First-principles data

When the elementary step CH2CC* + * → CH2C* + C* on Ru(0001) is calculated with harmonic transition-state theory on optB88-vdW//rev-vdW-DF2 (remark: the same calculation in rev-vdW-DF2 missed its lab check on barriers), the base-10 logarithm of the forward reaction rate constant in s⁻¹ at 200 °C is 2.1, the base-10 logarithm of the forward reaction rate constant in s⁻¹ at 300 °C is 4.0, the base-10 logarithm of the forward reaction rate constant in s⁻¹ at 400 °C is 5.3 and the log₁₀(k_−1/s⁻¹), reverse step, per site with θ = 1 for each reacting adsorbate, T = 300 °C is -0.7.

We ran RPBE//r²SCAN+rVV10 on the reaction 1/2 F2(g) → F(surface) on Mo(110)-(2×1)-O (0.5 ML, threefold hollow sites) after adsorption of 21.5 F atoms/nm² (1.12 nm² surface cell) (remark: r2SCAN+rVV10 missed its lab check; a rebuilt layer, which a real surface needn't reach) and found that its mean reaction energy between zero coverage and this coverage is -3.01 eV and its mean differential reaction energy over the coverage step from 14.3 per nm² to this coverage is -3.12 eV.

We ran CCSD(T)//ωB97X-D3(BJ) on the gas-phase dissociation AlMe(NHtBu) → AlMe + NHtBu (remark: not checked against measurements) and found that its BDE at 0 K is 2.70 eV.

We ran rev-vdW-DF2//r²SCAN+rVV10 on MoOCl4 on amorphous SiO2 bearing 2.1 nm⁻² –OSi(CH3)3 and 2.1 nm⁻² OH (undissociated, 0.69 molecules/nm²) (remark: not checked against measurements; one small patch, and a learned potential made the glass; the surface is metastable, as it has a lower form) and found that its ΔE_ads (negative means binding) is -0.54 eV.

We ran optB88-vdW//rev-vdW-DF2 on the reaction Al(CH3)3Br* → Al(CH3)3* + Br* on Al-terminated Al3Ta(110) (remark: the same calculation in rev-vdW-DF2 missed its lab check; only an estimate, as no saddle converged) and found that its activation barrier relative to the adsorbed reactant is 0.29 eV.

When the gas-phase dissociative ionization e⁻ + Ir(thd)(CO)2 → Ir(CO)2 + thd⁺ (rearranged) + 2 e⁻ (thd: 2,2,6,6-tetramethyl-3,5-heptanedionato) is calculated with PBE0-D3(BJ)//ωB97X-D3(BJ) (remark: not checked against measurements), the thermochemical onset at 0 K is 10.74 eV.

We ran DFT (r2SCAN) on a Zn atom (bonded to 4 O; 3.95 Å from the defect) at interstitial H (charge -1; as H on metal; nearest metals Zn at 1.6 Å, Zn at 1.7 Å, Zn at 2.4 Å, Zn at 2.8 Å and Ga at 3.5 Å) in amorphous Ga-Zn oxide (Ga:Zn = 2:1) (remark: such values missed their lab check; a learned potential made the glass; usually not the lowest form at this charge; includes a lasting rearrangement of the glass) and found that its C_Q(⁶⁷Zn) is 26.9 MHz and its quadrupolar asymmetry is 0.23.

We ran ωB97M-V//ωB97X-D3(BJ) on gaseous HfOBr⁺ (cation of: bromooxohafnium) and found that its spin multiplicity of the ground state is 1.